Calculated properties

[TM] TaNbSi2P2 in #99, P-site C (next to 4 Nb, 4 P and 1 Ta), 1 in 16 (remark: doubtful: it includes the strain energy of another functional's geometry): substitution energy = 3.19 eV
[DFT (LDA)] Cu2GeS3 (copper germanium sulfide) in #44, Cu-site Zn, 1 in 10 (remark: doubtful: it includes the strain energy of another functional's geometry): substitution energy = -0.31 eV
[DFT-PBEsol] InGa2PAs2 in #156, P-site Si (site 2 of 2), 1 in 8: substitution energy = 1.24 eV
[MACE-MPA-0 (machine-learned potential)] pyrite-type palladium pernitride in #205, N-site S, 1 in 32: substitution energy = -0.12 eV
[hybrid DFT (HSE06)] TiRuSi in #62, Si-site Al, 1 in 8: substitution energy = 1.26 eV
[hybrid DFT (HSE06)] Nb2VW in #123, vanadium-site Mn, 1 in 8 (remark: not the ground state; doubtful): substitution energy = 1.22 eV
[optB86b-vdW] Sr2Zn5Ge3 in #35, Zn-site Al (next to 1 Ge and 4 Zn), 1 in 15 (remark: doubtful: it includes the strain energy of another functional's geometry): substitution energy = -0.02 eV
[DFT (r2SCAN)] A15 Ti3Ir, Ti-site Li, 1 in 24: substitution energy = 1.44 eV